Computed values

r2SCAN on r2SCAN+rVV10 geometries gives an unsupported orthorhombic GeO2(100) film (α-PbO2 type, Pbcn, 6 cation layers) (reference cell for hkl: 4.3 × 5.3 × 4.8 Å, adsorbate loading per face: 3 H2O per 25 Å²) (remark: not checked against measurements; some molecules are loosely bound and turn easily; sensitive to the arrangement of H) an abs. face-to-face vacuum-level offset of 0.09 eV.
r2SCAN+rVV10 predicts that a free-standing HfO2 slab (parent phase: monoclinic P21/c, orientation: (101), cation layers: 8) (surface loading of 3 H2O for every 41 Å² of each face) (remark: not checked against measurements; sensitive to the arrangement of H) has an abs. face-to-face vacuum-level offset of 0.00 eV and an IP − IP_bare (each from the bulk valence band edge and averaged over both faces) of -0.23 eV.